DFT results

RbK2P (space group Fm-3m)
functional: r2SCAN
CBM effective mass: 0.19 mₑ